First-principles data

compound; space group; method; CIELAB lightness L*; CIELAB a* (+ red, − green); CIELAB b* (+ yellow, − blue); C* value in CIELAB color space
CaPt5Si2; Immm, no. 71; DFT (r2SCAN); 78; 3; 0.00; 3
HfPS; Immm; DFT (r2SCAN); 65; -1; -8; 8
VAl; Cmmm, no. 65; DFT (r2SCAN); 78; -1; 1; 1
MgPd8Zn2; C2/m, no. 12; DFT (r2SCAN); 82; 0.00; 5; 5
Sc3Pt2; R-3; DFT (r2SCAN); 77; 2; 12; 12
LaScNi2; Amm2; DFT (r2SCAN); 78; -1; 0.00; 1
HfAuZn2; Cmcm, no. 63; DFT (r2SCAN); 77; 1; 3; 3
NiPd2Se6; C2/m, no. 12; r2SCAN+rVV10; 79; -1; 0.00; 1
BaPdZn2; R3m, no. 160; DFT (r2SCAN); 83; -4; 14; 14
hafnium monosulfide (HfS); P63/mmc, no. 194; DFT (r2SCAN); 76; 2; 3; 4
Ba2Pd6GaSb; R-3m, no. 166; DFT (r2SCAN); 76; -1; 1; 1
EuNiAl4Si2; P4/mmm, no. 123; DFT (r2SCAN); 77; -1; -2; 2
Sc2OsGa; P4/mmm, no. 123; DFT (r2SCAN); 79; 0.00; 5; 5
CaYZn4; Immm, no. 71; DFT (r2SCAN); 85; -4; 13; 13
Mg4CuAu3; R-3m, no. 166; DFT (r2SCAN); 95; -1; 1; 1
Sr2Pd3AlSi4; P-4m2, no. 115; DFT (r2SCAN); 76; 3; 17; 17